Simulation summary

Task: estimate the DFT-HSE06 result for the Ca$_\text{Al}$-H$_\text{i}$ associate in w-aluminum nitride (charge +1, spin 1/2, about C1 symmetry, nucleus: Al with 4 N at 1.85 to 1.91 Å, 1.91 Å from the atom with the most spin) (remark: the isotropic part lacks core polarization).
Answer: isotropic component of the aluminum-27 hyperfine interaction -28.1 MHz and b(²⁷Al) = (A$_{∥}$ − A$_{iso}$)/2 0.90 MHz

Task: estimate the r2SCAN on HSE06 geometries result for the Ge$_\text{Al}$-Mg$_\text{Al}$ associate in alpha-alumina (charge +1, spin 1/2, about C1 symmetry, nucleus: Al with 6 O at 1.79 to 2.22 Å, 2.22 Å from the atom with the most spin) (remark: HSE06, which gave the structure, may spread the hole too far; the isotropic part lacks core polarization).
Answer: isotropic component of the aluminum-27 hyperfine interaction -14.2 MHz and b(²⁷Al) = (A$_{∥}$ − A$_{iso}$)/2 0.89 MHz